According to r2SCAN, a Ga dangling bond (backed by three N) with added H near the interface of Al2O3 on Al0.25Ga0.75N(0001) (0.8 Å into the Al0.25Ga0.75N from interface 1, the Ga face, (0001), of Al0.25Ga0.75N against Al2O3) (remark: one site in one model; this method missed its lab check) has a relaxed Ga-H bond length, charge 0 of 1.534 Å, an ω<sub>e</sub> of the Ga-H stretch, charge state 0 of 2117 cm-1, an anharmonic Ga-H stretch wavenumber, charge state 0 of 2077 cm-1, a harmonic Ga–²H stretching frequency, charge state 0 of 1508 cm-1 and an anharmonic Ga-deuterium stretching vibrational frequency in the 0 charge state of 1488 cm-1.